Task: estimate the DFT (PBE) result for cadmium dolomite (MgCdC₂O₆).
Answer: electron effective mass m* 0.89 mₑ

Task: estimate the r2SCAN+D3(BJ) result for Cd₆Se₅Te (R3, No. 146) (uniaxial [0001] strain of +2%).
Answer: electron effective mass m* 0.10 mₑ

Task: estimate the GFN1-xTB (tight binding) result for Mo₂S₃Se (P3m1, No. 156) (remark: doubtful: it relaxed to a cell whose proportions differ from the given one's by over 8%).
Answer: electron effective mass m* 0.81 mₑ

Task: estimate the MS2 result for Sr2HfSnO6 (P4/mcc) (remark: doubtful).
Answer: electron effective mass m* 0.45 mₑ

Task: estimate the DFT (PBEsol) result for Ge₂STe (Cm, No. 8) ((001)-plane biaxial strain: -1%) (remark: doubtful: the gap is so narrow that the bands may be inverted).
Answer: electron effective mass m* 0.10 mₑ

Task: estimate the DFT (LDA) result for CuGaCl₄ (C2/m, No. 12).
Answer: electron effective mass m* 0.56 mₑ

Q: What does DFT (PBEsol) give for CaPbAl4Te8 (P422)?
A: The electron effective mass m* is 0.25 mₑ.

Q: What does DFT (PBE) give for SrAl₂ZrO₆ (Imm2, No. 44) ((001)-plane biaxial strain: +0.8%)?
A: The electron effective mass m* is 1.27 mₑ.

Q: What does GLLB-SC give for scandium niobate (P4̄m2, No. 115) (under an applied pressure of 4 GPa) (remark: doubtful)?
A: The electron effective mass m* is 0.94 mₑ.

Task: estimate the DFT (PBEsol) result for Al4SbAs3 (P-43m).
Answer: electron effective mass m* 0.15 mₑ

Task: estimate the MS2 result for a sheet of MoSe2.
Answer: electron effective mass m* 0.52 mₑ

Q: What does DFT (r2SCAN) give for Ga₇Te₁₀ (R32, No. 155) (under an applied pressure of 4 GPa)?
A: The electron effective mass m* is 0.37 mₑ.

Task: estimate the SCAN result for TiSnSi2O8 (P-4m2).
Answer: electron effective mass m* 1.09 mₑ

Q: What does PBE+D3 give for β-silicon nitride?
A: The electron effective mass m* is 0.49 mₑ.
Measurements on Si3N4 (amorphous) find an electron mass of 0.5 m_e (film, approximate value).

Task: estimate the r2SCAN+D4 result for In₄TeSeS₂ (P3m1, No. 156).
Answer: electron effective mass m* 0.13 mₑ

Task: estimate the AM05 result for yttrium niobate (P4̄m2, No. 115) (remark: doubtful).
Answer: electron effective mass m* 0.60 mₑ

Task: estimate the DFT (PBEsol) result for W₃MoO₁₂ (Cm, No. 8) (remark: doubtful).
Answer: electron effective mass m* 0.37 mₑ

Q: What does DFT (r2SCAN) give for Cd₁₀SSe₉ (Cm, No. 8) (applied [010]–[100] shear of +3%)?
A: The electron effective mass m* is 0.10 mₑ.

Task: estimate the DFT (r2SCAN) result for Y₂Hf₂O₅Se₂ (I4/mmm, No. 139) (under an applied pressure of 4 GPa).
Answer: electron effective mass m* 0.51 mₑ

Q: What does DFT (PBEsol) give for AgGaSeTe (Cc, No. 9) ((001)-plane biaxial strain: -1.2%) (remark: doubtful: the gap is so narrow that the bands may be inverted)?
A: The electron effective mass m* is 0.04 mₑ.

Q: What does DFT (PBE) give for cesium strontium bromide (P1, No. 1) (under an applied pressure of 2 GPa)?
A: The electron effective mass m* is 0.36 mₑ.

Task: estimate the DFT (r2SCAN) result for Mg₂HfZrO₆ (P4/mmm, No. 123).
Answer: electron effective mass m* 0.30 mₑ

Q: What does DFT (PBE) give for HfZrGeSiO₈ (I4̄, No. 82) ((001)-plane biaxial strain: -1.6%)?
A: The electron effective mass m* is 1.64 mₑ.

Task: estimate the DFT (LDA) result for strontium selenogallate (Cccm, No. 66) ((010)-plane biaxial strain: +2.4%, cell clamped out of plane).
Answer: electron effective mass m* 0.37 mₑ